First-principles data

## Ag2Pt3HfSe6 (P-3m1)
r²SCAN+rVV10 results
net magnetic moment: 0.00 μB/atom

## Na5WSbSe8 (I-4m2)
r²SCAN+rVV10 results
net magnetic moment: 0.00 μB/atom

## Ru5H (C2/m)
r2SCAN results
net magnetic moment: 0.00 μB/atom

## SrSc7In7TiF48 (P1, triclinic)
r²SCAN0 results
net magnetic moment: 0.00 μB/atom

## Ba2Sc8Ir5Al3 (I4/mmm)
PBEsol results
net magnetic moment: 0.00 μB/atom

## Co2Si3Te3 (R-3)
r²SCAN+rVV10 results
net magnetic moment: 0.00 μB/atom

## barium strontium beryllium oxide (Ba3Sr3Be2O8) (C2, monoclinic)
r2SCAN results
net magnetic moment: 0.00 μB/atom

## Y3Sc7O14 (Cm)
r2SCAN results
net magnetic moment: 0.00 μB/atom

## AgCu15InB15S32 (P-4, tetragonal)
B3LYP results
net magnetic moment: 0.00 μB/atom

## Tm6C3Te2 (C2/m, monoclinic)
r²SCAN+rVV10 results
remark: 4f moments left out; the magnetic order is undecided
net magnetic moment: 0.10 μB/atom

## NdTiO3Cl (C2/m, monoclinic)
HSE06 results
remark: 4f moments left out
net magnetic moment: 0.00 μB/atom

## Zn2P2Se6 (R-3, rhombohedral)
HSE06 results
net magnetic moment: 0.00 μB/atom

## AlO(OH) (Pmn21)
r2SCAN results
net magnetic moment: 0.00 μB/atom

## Ti2BN (Pmmm, orthorhombic)
revTPSS results
net magnetic moment: 0.00 μB/atom

## yttrium zirconium germanide (YZrGe2) (Pmn21, orthorhombic)
r2SCAN results
net magnetic moment: 0.00 μB/atom

## Pt3Au (P-3m1)
r2SCAN results
remark: the magnetic order is undecided
net magnetic moment: 0.18 μB/atom